Simulation summary

[r2SCAN] MoRhP (Pnma), r2SCAN structure, axes b < a < c: ballistic-limit conductance per cross-sectional area, current crossing the (001) plane = 0.200 ×10¹⁵ S/m², ballistic-limit conductance per cross-sectional area, current crossing the (100) plane = 0.237 ×10¹⁵ S/m², ballistic-limit conductance per cross-sectional area, current crossing the (010) plane = 0.371 ×10¹⁵ S/m², ballistic-limit conductance per cross-sectional area, current crossing the (110) plane = 0.332 ×10¹⁵ S/m², ballistic-limit conductance per cross-sectional area, current crossing the (101) plane = 0.230 ×10¹⁵ S/m², ballistic-limit conductance per cross-sectional area, current crossing the (011) plane = 0.339 ×10¹⁵ S/m²
[r2SCAN + SOC] B2 ruthenium monoaluminide (Pm-3m), geometry optimized at the r²SCAN level: ballistic-limit conductance per cross-sectional area, current crossing the (001) plane = 1.25 ×10¹⁵ S/m², ballistic-limit conductance per cross-sectional area, current crossing the (110) plane = 1.33 ×10¹⁵ S/m², ballistic-limit conductance per cross-sectional area, current crossing the (111) plane = 1.35 ×10¹⁵ S/m²
[PBEsol] Ca-Cu compound CaCu5 (P6/mmm) (remark: not checked against measurements): ballistic-limit conductance per cross-sectional area, current crossing the (0001) plane = 0.928 ×10¹⁵ S/m², ballistic-limit conductance per cross-sectional area, current crossing the (10-10) plane = 0.678 ×10¹⁵ S/m², ballistic-limit conductance per cross-sectional area, current crossing the (11-20) plane = 0.703 ×10¹⁵ S/m², ballistic-limit conductance per cross-sectional area, current crossing the (10-11) plane = 0.893 ×10¹⁵ S/m², ballistic conductance per area, mean over all planes = 0.805 ×10¹⁵ S/m²
[r2SCAN + SOC] YPdGe (yttrium palladium germanide) (Imm2), r2SCAN-relaxed structure, a < c < b: ballistic-limit conductance per cross-sectional area, current crossing the (111) plane = 0.375 ×10¹⁵ S/m²